Calculated properties

We ran DFT-r2SCAN on Pd5AuP (P4/mmm) and found that its formation energy is -0.34 eV per atom.
When orthorhombic NiGd₂CaO₅ (No. 71) is calculated with DFT-PBEsol, the formation energy is -2.68 eV per atom.
When orthorhombic Al₄AgNiCo₂ (No. 25) is calculated with DFT-r2SCAN (remark: doubtful), the formation energy is -0.38 eV per atom.
When tetragonal SnMgLi₂Se₄ (No. 82) is calculated with rSCAN (remark: doubtful: it includes the strain energy of another functional's geometry), the formation energy is -1.10 eV per atom.
We ran r²SCAN+SOC on MgAgZn2Se4 (P1) (remark: doubtful: it includes the strain energy of another functional's geometry) and found that its formation energy is -0.73 eV per atom.
When tetragonal Ga₂Sc₃In₂As₇ (No. 107) is calculated with rMS-RPBEl (remark: doubtful: it includes the strain energy of another functional's geometry), the formation energy is -0.55 eV per atom.
When monoclinic Cu₂P₂O₇ (No. 14) is calculated with DFT-PBEsol, the formation energy is -1.65 eV per atom.
We ran DFT-HSE06 on monoclinic HgLi₂SiSSe₃ (No. 8) and found that its formation energy is -0.86 eV per atom.
When Sr2SnMg2Se5 (I4mm) is calculated with r²SCAN-L (remark: doubtful: it includes the strain energy of another functional's geometry), the formation energy is -1.43 eV per atom.
We ran RPA@r²SCAN on beta-SrGeP₂O₈ and found that its formation energy is -2.55 eV per atom.
We ran MS1 on monoclinic Sc₄AsSe₄ (No. 12) and found that its formation energy is -1.75 eV per atom.
When rhombohedral CuAgF₆ (No. 148) is calculated with SevenNet-l3i5 (machine-learned potential), the formation energy is -1.22 eV per atom.
When Pb4SiC3 (P-6m2) is calculated with r²SCAN+rVV10, the formation energy is 1.78 eV per atom.
We ran SevenNet-l3i5 (machine-learned potential) on monoclinic B₅NPSb₃ (No. 8) and found that its formation energy is 0.37 eV per atom.
When monoclinic Zn₂Ni₄Y₃ (No. 12) is calculated with DFT-r2SCAN, the formation energy is -0.30 eV per atom.
When monoclinic ordered In₀.₆Ga₀.₄As₀.₄Sb₀.₆ (No. 8) is calculated with PET-OMAD-S (machine-learned potential), the formation energy is -0.13 eV per atom.
We ran SevenNet-l3i5 (machine-learned potential) on tetragonal Al₄Co₅Ti (No. 123) and found that its formation energy is -0.62 eV per atom.
When Zr2Sn3S2Se8 (P3m1) is calculated with r²SCAN+D3(BJ), the formation energy is -0.93 eV per atom.
When MgHfTe2 (P63/mmc) is calculated with DFT-PBEsol, the formation energy is -0.69 eV per atom.
We ran DFT-r2SCAN on cubic Ni₂SiSe₄ (No. 227) and found that its formation energy is -0.26 eV per atom.
We ran DFT (LDA) on orthorhombic ordered Hg₀.₅Zn₀.₅S₀.₂₅Te₀.₇₅ (No. 47) (remark: doubtful: it includes the strain energy of another functional's geometry) and found that its formation energy is -0.08 eV per atom.
When hexagonal AlIrLu (No. 189) is calculated with optPBE-vdW (remark: doubtful: it includes the strain energy of another functional's geometry), the formation energy is -0.97 eV per atom.
We ran DFT (LDA) on tetragonal In₅Zr₄Zn (No. 123) (remark: doubtful: it includes the strain energy of another functional's geometry) and found that its formation energy is -0.27 eV per atom.
We ran SCAN+rVV10 on monoclinic Cd₃LiKO₄ (No. 8) (remark: doubtful: it includes the strain energy of another functional's geometry) and found that its formation energy is -1.44 eV per atom.